Computed values

Measurements on VH (phase not stated) find a density of 5.4 g/cm³. Calculations on rocksalt vanadium monohydride with r2SCAN+rVV10 yield a density of 5.76 g/cm³, a cohesive energy of 3.85 eV/atom and a states at Fermi level of 0.78 per eV per atom.
With r2SCAN+rVV10, we obtain for CdI3Pb [P-31m, No. 162] a formation energy of -0.5 eV per atom.
Calculations on Ti(SO3)(SO4) [P3] with r2SCAN yield a volume of 14 Å³ per atom.
With r2SCAN, we obtain for HfO2: monoclinic HfO2 with 1 Ti added, and 1 Hf and 1 O removed, structure ac15f7 an energy from the start of -0.28 eV.